First-principles data

crystal & space group & case & functional & remark & on-site IFC of W (isotropic) [eV/Å²] \\
\hline
cubic BAs & F-43m & interstitial W, neutral & DFT-PBEsol & from a small supercell, whose images affect the defect strongly; the force constants are rough & 29.4 \\